compound & space group & method & total magnetic moment per atom [Bohr magnetons per atom] \\
\hline
Au1 Co1 F6 & P-1 & r2SCAN+U+rVV10 & 0.00 \\
Cr1 Fe1 V6 & Cmmm & r2SCAN & 0.00 \\
K3FeO2 & P41212 & r2SCAN & 0.00 \\
Al1 Ce1 Cu4 & Cmmm & r2SCAN & 0.00 \\